{"formula": "adsorbate-free Mo(110)", "case": "band of the bend of CH bonded to two C and two Mo (mixed with the bend of CH bonded to two C and Mo; skeletal bend at CH bonded to two C and two Mo; the highest in wavenumber of 3 such; one mode per cell) at the reacting site after the step aniline → NHPh* + H* (aniline dissociates at a bond to H), slab model with a cell area of 1.1 nm²", "xc": "r2SCAN+rVV10", "remark": "the product may have lower forms", "proportion of the band due to the named motion [%]": 37}
{"formula": "SiO₂(101) (α-cristobalite, 4.9 single silanols/nm²)", "case": "band of the Hf-Cl stretch of Cl bonded to Hf (2 modes per cell) at the reacting site after the step O-HfCl3* + H2O2 → O-HfCl2(OOH)* + HCl (earlier: HfCl4 binds at O-H and loses Cl as HCl), slab model with a cell area of 1.6 nm²", "xc": "r2SCAN+rVV10", "remark": "the product may have lower forms; less sure, as it couples to atoms that were held", "proportion of the band due to the named motion [%]": 62}
{"formula": "adsorbate-free Ir(111)", "case": "band of the skeletal bend at N bonded to two C and two Ir (mixed with the rock of CH3 bonded to N; the highest in wavenumber of 3 such; one mode per cell) at the reacting site after the step Ti(NMe2)4 → Ti(NMe2)3* + NMe2*, slab model with a cell area of 1.0 nm²", "xc": "r2SCAN+rVV10", "remark": "the product may have lower forms", "proportion of the band due to the named motion [%]": 51}
{"formula": "Si(100)-(2×1):H with one H bonded to each Si of every dimer", "case": "band of the antisymmetric deformation of CH3 bonded to C (mixed with the scissor of CH2 bonded to C and N; 15 modes per cell) at the reacting site after the step Si-H* + Hf(NEt2)4 → Si-Hf(NEt2)3* + HNEt2, slab model with a cell area of 1.2 nm²", "xc": "r2SCAN+rVV10", "remark": "the product may have lower forms", "proportion of the band due to the named motion [%]": 68}